amorphous HfO2 with 6.7 OH per nm², H2 adsorbed on a full inhibitor layer of 3-hexyne (bound by hexyne + H* → C6H11*; 2.5 per nm²), 1.19 nm² cell
functional: r2SCAN+rVV10
remark: this method missed its lab check on layers' densities and losses; one patch of a glass that a learned potential made
molecular adsorption energy (negative if bound): -0.12 eV

gaseous GeCpCl3, name: trichloro(cyclopentadienyl)germane
functional: ωB97X-D3(BJ)
zero-point vibrational energy (ZPVE): 2.422 eV

InGaZnO$_4$ quenched into the amorphous state at 3 K ps⁻¹, O atom (bonded to 2 In and 1 Zn; 3.74 Å from the defect) at an O vacancy holding two H (charge 0; as two H on metals; the missing O was bonded to 2 In and 1 Ga; nearest metals Ga at 1.9 Å, In at 2.0 Å, In at 2.5 Å, Zn at 3.1 Å and Ga at 3.4 Å)
functional: DFT (r2SCAN)
remark: not checked against measurements; a learned potential made the glass; with the core hole its sign may differ
initial-state ΔBE(O 1s) vs. the O mean in the defect-free film: -0.43 eV
initial-state contribution to the O 1s binding energy shift, referenced to the same atom with no defect present: 0.03 eV

gaseous 1,3-C4F6, name: hexafluoro-1,3-butadiene
functional: ωB97X-D3(BJ)
least positive Hirshfeld partial charge among the fluorine atoms: -0.06 e
highest q$_{Hirshfeld}$ among the F atoms: -0.03 e
least positive Hirshfeld partial charge among the carbon atoms: -0.01 e
highest q$_{Hirshfeld}$ among the C atoms: 0.14 e

the reaction OSiO* → SiO* + O* on Ni/Si-terminated NiSi(111)
functional: RPBE//rev-vdW-DF2
remark: not checked against measurements
reaction energy for separately adsorbed reactants and products: -0.30 eV

gas-phase dissociative ionization e⁻ + Zr(MeCp)2Me(OMe) → Zr(MeCp)2(OMe) + CH3⁺ + 2 e⁻
functional: B2GP-PLYP-D3(BJ)//ωB97X-D3(BJ)
remark: not checked against measurements
minimum energy thermochemically required for the reaction at 0 K: 12.31 eV

TiC (titanium monocarbide) in Fm-3m, No. 225, Si interstitial (Si$_{\mathrm{i}}$)
functional: optB86b-vdW on r2SCAN geometries
remark: not checked against measurements
E$_{sol}$(Si) vs. bulk Si: 5.32 eV

MgO (magnesia), Cl interstitial (Cl$_{\mathrm{i}}$), in the energetically most favorable arrangement on its migration route
functional: hybrid DFT (HSE06)
remark: not checked against measurements
lowest diagonal component of the elastic dipole tensor in its principal axes, for charge state +1 and a Fermi level at the valence band edge (positive if it swells the crystal): 23.4 eV
middle eigenvalue of the elastic dipole tensor, charge state +1, E$_F$ at the valence band maximum (positive for lattice expansion): 25.4 eV
elastic dipole tensor, max. principal value (q = +1, E$_F$ at VBM, > 0 for expansion): 36.7 eV

amorphous ternary oxide containing indium and zinc in a mole ratio of 1 to 2, In atom (bonded to 6 O; 3.82 Å from the defect) at an O vacancy (charge +2; the missing O was bonded to 3 In and 2 Zn; nearest metals Zn at 2.2 Å, In at 2.4 Å, In at 2.4 Å, Zn at 2.4 Å and In at 2.6 Å)
functional: DFT (r2SCAN)
remark: not checked against measurements; a learned potential made the glass; without the cell's charged background, about 0.2 eV higher per unit of positive charge; with the core hole its sign may differ
initial-state ΔBE(In 1s) vs. the In mean in the defect-free film: -0.23 eV
initial-state contribution to the In 1s binding energy shift, referenced to the same atom with no defect present: 0.15 eV

extra ruthenium atom in phosphosilicate glass with a 1:8 P-to-Si ratio, Fermi level at the middle of the band gap
functional: r2SCAN+rVV10 on r2SCAN geometries
remark: not checked against measurements; the glass is a bond-switching model
ground-state charge state: 0.00 e

Cl⁻ production by DEA to gas-phase ZrCl(OH) with Zr(OH) as the neutral fragment
functional: CCSD(T)//ωB97X-D3(BJ)
remark: not checked against measurements; a ground state's spin is unsure
minimum energy thermochemically required for the reaction at 0 K: 1.51 eV

antipolar HfO$_2$ (orthorhombic, Pbca, No. 61) with cation-site occupancies of 3.12% Al and 3.12% Gd and a compensating O-site vacancy fraction of 1.56%, zero external stress, random alloy modelled by one Hf$_{30}$AlGdO$_{63}$ SQS
functional: r2SCAN+rVV10
ECN(Al): 4.9
average first-shell bond length of Al: 1.900 Å
ECN(Hf): 6.7
average first-shell bond length of Hf: 2.129 Å
ECN(Gd): 6.9
average first-shell bond length of Gd: 2.300 Å

Al(CH$_3$)$_3$ adsorbate on the NiAl(110) slab with mixed Al–Ni termination and a pre-existing adlayer of 7.5 CH$_3$ units per nm², slab cell with a surface area of 0.94 nm²
functional: RPBE//rev-vdW-DF2
remark: the same calculation in rev-vdW-DF2 missed its lab check on clean surfaces
chemisorption or physisorption energy (negative if bound): 0.16 eV

AgZr$_5$Sb$_3$ in P6$_3$/mcm, No. 193, at the r2SCAN equilibrium geometry
functional: hybrid DFT (HSE06)
Sharvin conductance per unit area through the (0001) plane: 0.383 ×10¹⁵ S/m²
Sharvin conductance per unit area through the (10-10) plane: 0.203 ×10¹⁵ S/m²
Sharvin conductance per unit area through the (11-20) plane: 0.205 ×10¹⁵ S/m²
Sharvin conductance per unit area through the (10-11) plane: 0.335 ×10¹⁵ S/m²

monoclinic (P21/c) Hf0.5Zr0.5O2 with La on 6.25% of the cation sites, Ce on 3.12% of the cation sites and compensating vacancies on 1.56% of the O sites, stress-free, one quasi-random Zr15Hf14La2CeO63 cell
functional: r2SCAN+rVV10
mean BEC of La: 4.29 e
mean BEC of Hf: 5.18 e
mean BEC of Zr: 5.26 e
mean BEC of Ce: 5.47 e
mean BEC of O: -2.63 e

a-InGaZnO (In:Ga:Zn = 1:1:4), O atom (bonded to 1 Ga and 3 Zn; 3.85 Å from the defect) at an O vacancy (charge 0; the missing O was bonded to 1 In, 1 Ga and 1 Zn; nearest metals In at 1.9 Å, Zn at 2.0 Å, Ga at 2.0 Å, Zn at 3.2 Å and Zn at 3.3 Å)
functional: DFT (r2SCAN)
remark: not checked against measurements; a learned potential made the glass; it may ionize in a larger cell; with the core hole its sign may differ
initial-state ΔBE(O 1s) vs. the O mean in the defect-free film: 0.13 eV
initial-state contribution to the O 1s binding energy shift, referenced to the same atom with no defect present: 0.35 eV

H interstitial in 1:3:2 (In:Ga:Zn) amorphous In-Ga-Zn oxide, model 7 (168 atoms/cell)
functional: HSE06 (relaxed in HSE06) + transition-state theory with r2SCAN prefactors
remark: a learned potential made the glass; the activation energy is too high, to judge by measurements
lg(D / cm² s⁻¹) at 100 °C, Fermi level at E$_C$, with trapping at charge -1: -16.3
lg(D / cm² s⁻¹) at 200 °C, Fermi level at E$_C$, with trapping at charge -1: -13.2
lg(D / cm² s⁻¹) at 300 °C, Fermi level at E$_C$, with trapping at charge -1: -11.2
lg(D / cm² s⁻¹) at 400 °C, Fermi level at E$_C$, with trapping at charge -1: -9.9

TiN(111), with a full layer of F in the places of the next N
functional: r2SCAN+rVV10
remark: an idealized termination
d-band centre of top-layer Ti with respect to E$_F$: 0.63 eV

clean (001) face of TiSi$_2$ in the C54 structure, C atom (in C2H6NSn; bonded to 3 H and N, and to Ti of the surface) of reacted Sn(NMe2)4 (split into C2H6NSn (on Si and Ti), 2 × C2H6N (on Ti) and C2H6N (on Si)), at a coverage of 0.64/nm²
functional: RPBE ΔSCF on r2SCAN+rVV10 geometries
remark: its lab check passed, but had no case like this; the thin slab distorts; the surface is metastable, as it has a lower form; other products may be lower
C 1s BE (vs. E$_F$, one-point calibration to experiment): 285.72 eV

Si–Si bond cleavage in the silicon cluster model SiH(SiH$_3$)$_2$-SiH$_3$ by OH⁻ in the presence of N(CH$_3$)$_4$⁺ in aqueous solution, 3 additional explicit water molecules, 1 M preassociated etchant, associative pathway
functional: r2SCAN-D4/SMD//B3LYP-D4
remark: this method missed its lab check
effective activation Gibbs energy at 25 °C (maximum rise above the lowest preceding minimum, reactants included): 61.6 kJ/mol
per-bond log10 TST rate (rate in s⁻¹) for 1 M preassociated etchant at T = 25 °C: 2.0

substitutional hydrogen on an oxygen site (H_O) in amorphous Ga$_2$O$_3$, site average
functional: DFT (r2SCAN)
remark: a learned potential made the glass; not checked against measurements
lowest single-hop barrier from metal-bound H to hydroxyl, charge state +1: 1.36 eV
lowest barrier for a single H hop between metal atoms, charge state +1: 1.61 eV

dissociative electron attachment to gas-phase TiCl(NH$_2$)$_2$ forming NH$_2$⁻ and TiCl(NH$_2$)
functional: CCSD(T)//ωB97X-D3(BJ)
remark: not checked against measurements
minimum energy thermochemically required for the reaction at 0 K: 3.46 eV

bare Ru(0001) surface, reaction HfCl4 → HfCl3* + Cl* at a full inhibitor layer of trimethoxy(propyl)silane (bound by Si(nPr)(OMe)3 → SiC6H15O3* + ½ H2; 1.9 per nm²), in-plane cell area 1.57 nm²
functional: optB88-vdW//r2SCAN+rVV10
remark: not checked against measurements; the inhibitors move aside, over an unknown barrier
reaction energy before product desorption, relative to the separated reactants: -1.67 eV

bare Cu(111) surface, reaction CoCp2 → C10H9Co* + H* (by C-H scission; CoCp2 = bis(cyclopentadienyl)cobalt), 10 Pa gas pressure, 0.88 nm² cell
functional: transition-state theory on r2SCAN+rVV10
remark: this method missed its lab check on sticking probabilities; assumes that the H is carried off
log10 of the site-normalized net reaction rate in s⁻¹ at 150 °C, with competing channels neglected: 0.8
log10 of the site-normalized net reaction rate in s⁻¹ at 250 °C, with competing channels neglected: 0.5
log10 of the site-normalized net reaction rate in s⁻¹ at 350 °C, with competing channels neglected: 0.2
log10 of the site-normalized net reaction rate in s⁻¹ at 450 °C, with competing channels neglected: 0.1